1. Os (space group No. 194), cobalt diffusion via vacancies, on Os's site, paired with a vacancy of Os: RPBE on r²SCAN geometries (remark: not checked against measurements) Em in the (001) plane 2.67 eV, upper bound on the 3D migration barrier 2.79 eV, energy of the highest solute–vacancy exchange transition state above the lowest-energy solute–vacancy pair 1.89 eV, binding energy of the solute–vacancy pair (positive values mean binding) 0.13 eV
2. Nb (space group No. 229), diffusion of the Zn_Nb-V_Nb complex, path: the lowest for long-range travel: RPBE (remark: an unconfirmed saddle) E_mig 0.59 eV
3. NiSi (space group No. 62), silicon vacancy hopping, self-diffusion, axes b < a < c: DFT (r2SCAN) (remark: not checked against measurements; activation energies built on it missed their lab check) activation energy for migration in the [010] direction 1.40 eV, upper bound on the 3D migration barrier 1.52 eV
4. surface Si vacancy on C49-HfSi₂(001) with Hf/Si termination, ideal cut: DFT (r2SCAN) (remark: this method missed its lab check on pure metals' adatoms; this ideal face wouldn't be stable in equilibrium) migration energy barrier in the [100] direction 1.04 eV, Q∥ (E_f + Em) for diffusion parallel to [100], stoichiometric crystal at 300 °C 2.02 eV, ΔE_mig (∥ [100], relative to lowest metastable state on path) 0.61 eV, migration barrier perpendicular to [100] 2.24 eV, Ea of diffusion ⊥ [100], formation energy included, stoichiometric crystal at 300 °C 3.22 eV
5. NiAl (space group Pm-3m), Mn migration by the vacancy mechanism, on Al's site, paired with a vacancy of Al: optB86b-vdW on r²SCAN geometries (remark: not checked against measurements; activation energies built on it missed their lab check) 3D migration barrier 2.07 eV, energy of the highest solute–vacancy exchange transition state above the lowest-energy solute–vacancy pair 2.07 eV
6. AlRu (space group No. 221), platinum diffusion via vacancies, on Ru's site, paired with a vacancy of Ru: RPBE on r²SCAN geometries (remark: not checked against measurements; activation energies built on it missed their lab check) 3D migration barrier 2.21 eV, energy of the highest solute–vacancy exchange transition state above the lowest-energy solute–vacancy pair 2.18 eV
7. TaC (space group Fm-3m), Ni migration by the vacancy mechanism, on Ta's site, paired with a vacancy of Ta: HSE06 on r²SCAN geometries (remark: not checked against measurements; a lower path may be missing; a hybrid on so coarse a k-mesh is unreliable in a metal; activation energies built on it missed their lab check) 3D migration barrier 4.86 eV
8. the Sc vacancy on Sc-terminated CsCl-type ScAl(111), ideal cut, lowest-energy termination: RPBE (remark: the same calculation in r2SCAN missed its lab check on pure metals' adatoms; uses lower magnetic states in which it wasn't relaxed; this ideal face wouldn't be stable in equilibrium) energy barrier to migration 1.30 eV, Q (E_f + Em) for the stoichiometric crystal at 300 °C 1.62 eV